Computed values

bare Cu(111), reaction Ru(tmm)(CO)3 → Ru(CO)3* + tmm* (Ru(tmm)(CO)3 = tricarbonyl(trimethylenemethane)ruthenium) at a full inhibitor layer of isopropanol (bound by iPrOH → C3H7O* + ½ H2; 3.4 per nm²), less one molecule per cell,, 1.48 nm² cell
functional: r²SCAN+rVV10
remark: not checked against measurements; the inhibitors move aside, over an unknown barrier
ΔE, separated reactants → adsorbed products: -0.91 eV

Ru(0001)-(2×2)-O (0.25 ML, hcp sites), reaction [C6H6N]* + MoO2Cl2 → Cl* + [C6H6N]MoO2Cl* at a full inhibitor layer of aniline (bound by aniline → C6H6N* + ½ H2; 4.0 per nm²), lateral cell area: 1.76 nm²
functional: optB88-vdW//r²SCAN+rVV10
remark: not checked against measurements
ΔE, separated reactants → adsorbed products: 0.53 eV

a-HfO2 slab with 6.7 surface OH per nm², reaction HfCl4 → HfCl3* + Cl* at a full inhibitor layer of 1,3-dimethylimidazol-2-ylidene (bound by IMe + H* → C5H9N2*; 0.8 per nm²), lateral cell area: 1.19 nm²
functional: HSE06-D3(BJ)//r²SCAN+rVV10
remark: not checked against measurements; in the adsorbed product the ligand only bridges to the surface; one patch of a glass that a learned potential made
ΔE, separated reactants → adsorbed products: -3.23 eV

amorphous MoO3 with 4.1 OH per nm² (a model of molybdenum's native oxide), reaction Ru(tmm)(CO)3 → Ru(tmm)(CO)2* + CO (Ru(tmm)(CO)3 = tricarbonyl(trimethylenemethane)ruthenium) at a full inhibitor layer of pyridine (bound by pyridine → C5H4N* + H*; 2.0 per nm²), less one molecule per cell,, 1.46 nm² cell
functional: HSE06-D3(BJ)//r²SCAN+rVV10
remark: not checked against measurements; one patch of a glass that a learned potential made
ΔE, separated reactants → adsorbed products: 0.64 eV
E(separated products) − E(separated reactants): 0.84 eV

bare Mo(110), reaction Mo(CO)6 → Mo(CO)5* + CO* at a full inhibitor layer of N,N-dimethylaniline (bound by PhNMe2 → C8H10N* + ½ H2; 2.0 per nm²), less one molecule per cell,, 1.54 nm² cell
functional: rev-vdW-DF2//r²SCAN+rVV10
remark: not checked against measurements
ΔE, separated reactants → adsorbed products: -5.17 eV

bare c-TaN(100) (distorted), reaction aniline → C6H6N* + H* (by C-H scission, on the surface's metal atoms), lateral cell area: 1.54 nm²
functional: RPBE//r²SCAN+rVV10
remark: not checked against measurements; a structure isn't fully relaxed; its electronic state is in doubt; the ideal slab's distortion is peculiar to this cell
ΔE, separated reactants → adsorbed products, annealed surface: -0.98 eV

methylated amorphous SiO2 (a model of SiOCH), with 2.8 Si-CH3 and 1.4 OH per nm², carrying the product of O-H* + CoCp(CO)2 → O-Co(CO)2* + CpH, reaction Co(CO)2* + H2 → Co(CO)(H2)* + CO (with the co-reactant's H-H bond parted), 1.45 nm² cell
functional: ωB97M-V//r²SCAN+rVV10
remark: not checked against measurements; a structure isn't fully relaxed; one patch of a glass that a learned potential made; the slab may have a lower form
E(separated products) − E(separated reactants): 0.84 eV

Co (0001), bare, reaction C6H9* + H2O → hexyne + OH* at a full inhibitor layer of 3-hexyne (bound by hexyne → C6H9* + ½ H2; 3.4 per nm²), lateral cell area: 1.47 nm²
functional: optB88-vdW//r²SCAN+rVV10
remark: r2SCAN+rVV10 missed its lab check on layers' densities and losses
ΔE, separated reactants → adsorbed products: -0.33 eV
E(separated products) − E(separated reactants): 0.98 eV
energy required to desorb the gaseous product: 1.31 eV